barium strontium zirconium oxide BaSrZr$_2$O$_6$ (space group Amm2, no. 38)
functional: BLYP
heat of formation: -3.55 eV per atom

ordered Zr$_{0.75}$Ti$_{0.25}$O$_2$ (space group P$\bar{4}$m2, no. 115), at 7.5 GPa
functional: DFT (PBEsol)
average volume per atom: 10.3 Å³/atom

fcc Ag
functional: DFT (PBE)
N(E) within ~0.2 eV of E$_F$: 0.274 states/eV per atom
average Fermi velocity: 13.94 10⁵ m/s

TaNbN2 (space group Pmma), +0.5% uniaxial strain along [010]
functional: DFT (r2SCAN)
unit-cell edge length a: 5.603 Å
b: 2.976 Å
c: 5.121 Å
density: 11.74 g/cm^3
avg. NN distance r$_{NN}$: 2.208 Å
d$_{min}$(Ta–first shell): 2.203 Å

sodium cadmium iron fluoride Na$_2$CdFeF$_7$ (space group Imma, no. 74)
functional: DFT (r2SCAN)
largest atomic spin magnetic moment: 4.290 μ_B

tantalum niobium carbide Ta$_2$NbC$_3$ (space group Immm, no. 71)
functional: SevenNet-0 (machine-learned potential)
remark: without LO-TO splitting
highest phonon wavenumber at q = 0 (without LO–TO splitting): 533 cm^-1

Bi$_2$O$_2$Se (space group I4/mmm, no. 139), -2.4% uniaxial strain along [001]
functional: PBE+D3(BJ)
wavenumber of the lowest-lying optical phonon at the Brillouin zone centre (negative if imaginary): 56.35 cm^-1

InGaAs2 (space group P3m1), -3% biaxial strain in the (10-10) plane, other dimensions held
functional: DFT (PBE)
energy difference ΔE with respect to the unstrained lattice: 21.68 meV per atom
average in-plane stress (tensile positive): -4.521 GPa

alpha-Sn (space group Fd$\bar{3}$m, no. 227)
functional: PBE+D3(BJ)
density of states at the Fermi energy: 0.061 states/eV per atom

ordered In$_{0.5}$Ga$_{0.5}$S, ultrathin sheet, on the lattice of InGaSe2
functional: DFT (PBEsol)
computed E$_g$ (direct): 1.343 eV

CuPt-ordered GaAlAs2 (space group R3m)
functional: DFT (PBEsol)
wavenumber of the lowest-lying optical phonon at the Brillouin zone centre (negative if imaginary): 63.08 cm^-1

Al$_3$NPSb (space group Cm, no. 8), +1.5% uniaxial strain along [100]
functional: MS2
computed electronic band gap: 0.00 eV

Ag$_2$Li$_2$OI$_2$ (space group I4/mmm, no. 139), on the lattice of Na2Li2OI2
functional: DFT (PBEsol)
computed E$_g$ (direct): 2.188 eV

wurtzite AlSb, -0.75% biaxial strain in the (10-10) plane
functional: DFT (PBEsol)
wavenumber of the lowest-lying optical phonon at the Brillouin zone centre (negative if imaginary): 41.72 cm^-1

lutetium manganese silicide LuMn$_2$Si$_2$ (space group I4/mmm, no. 139)
functional: DFT (r2SCAN)
N(E) within ~0.2 eV of E$_F$: 0.535 states/eV per atom
electron spin polarization in an energy window around E$_F$: -28.48 %
largest atomic spin magnetic moment: 2.425 μ_B

SiSe$_2$ (space group I$\bar{4}$2d, no. 122)
functional: DFT (PBE)
density: 3.744 g/cm^3
avg. NN distance r$_{NN}$: 2.314 Å
unit-cell edge length a: 5.984 Å
c: 9.216 Å
⟨d$_{NN}$⟩ (Si site, 4-fold coordination): 2.314 Å
experimental value: SiSe2 (Ibam): density 3.65 g/cm³